At the TPSS level, V₂HfSiC₄ (space group P3m1, trigonal) shows a N(E) within ~0.2 eV of EF of 0.605 states/eV per atom. At the DFT-r2SCAN level, LiPtSn (space group F-43m) shows a N(E) within ~0.2 eV of EF of 0.440 states/eV per atom, a mean Fermi speed of 8.879 10⁵ m/s, a Voigt–Reuss–Hill shear modulus of 16.49 GPa, a VRH Young's modulus of 46.59 GPa, an elastic stiffness coefficient c11 of 109.8 GPa and an elastic stiffness coefficient c12 of 77.92 GPa. At the DFT (LDA) level, Pd₇Fe (space group Fm3̄m, cubic) shows a N(E) within ~0.2 eV of EF of 1.341 states/eV per atom, a spin polarization near the Fermi level of -26.93 %, a Voigt–Reuss–Hill shear modulus of 74.22 GPa, a VRH Young's modulus of 200.6 GPa, an elastic stiffness coefficient c11 of 283.7 GPa and an elastic stiffness coefficient c12 of 194.7 GPa. At the revTPSS level, Mo₂TaSe₆ (space group Cm, monoclinic) (-2.4% isotropic strain within the (001) plane) shows a N(E) within ~0.2 eV of EF of 0.439 states/eV per atom. According to v2-sregTM, Cu₅Ni₃ (space group P4mm, tetragonal) (uniaxial [110] strain of +1%) has a N(E) within ~0.2 eV of EF of 0.890 states/eV per atom. According to r2SCAN+rVV10, CoPd5 (space group P-6m2) (+0.8% biaxial strain in the (0001) plane) has a N(E) within ~0.2 eV of EF of 1.128 states/eV per atom, a spin polarization near the Fermi level of -67.49 %, a largest local magnetic moment (spin contribution) of 2.242 Bohr magnetons, an E(ε) − E(0) of 1.918 meV atom⁻¹ and an average in-plane stress (tensile positive) of 2.682 GPa. According to DFT-r2SCAN, Ir₇Zr (space group Fm3̄m, cubic) (uniaxial [110] strain of -1%) has a N(E) within ~0.2 eV of EF of 0.692 states/eV per atom, an E(ε) − E(0) of 2.534 meV atom⁻¹ and a σ (uniaxial, tension positive) of -5.483 GPa. According to DFT-PBEsol, caesium hexafluorocobaltate(IV) (space group Fm3̄m, cubic) has a N(E) within ~0.2 eV of EF of 0.898 states/eV per atom, a spin polarization near the Fermi level of -100 % and a largest local magnetic moment (spin contribution) of 0.790 Bohr magnetons. At the DFT-r2SCAN level, Mn₄Sc₂SiGeC₂ (space group Amm2, orthorhombic) (+2.25% [100]/[001] shear strain) shows a N(E) within ~0.2 eV of EF of 0.410 states/eV per atom, a spin polarization near the Fermi level of -13.88 %, a largest local magnetic moment (spin contribution) of 1.881 Bohr magnetons, an E(ε) − E(0) of 1.533 meV atom⁻¹ and a shearing stress of 1.665 GPa. According to WC, Y3PdNiCuAl3 (space group P-6) has a N(E) within ~0.2 eV of EF of 0.751 states/eV per atom. According to r2SCAN+SOC, ZnAlMn₂ (space group P4/mmm, tetragonal) has a N(E) within ~0.2 eV of EF of 0.552 states/eV per atom, a largest local magnetic moment (spin contribution) of 3.216 Bohr magnetons and a magnitude of the largest atomic orbital magnetic moment of 0.007 Bohr magnetons. At the DFT-PBEsol level, InAu₈ (space group I4/mmm, tetragonal) (remark: doubtful) shows a N(E) within ~0.2 eV of EF of 0.326 states/eV per atom.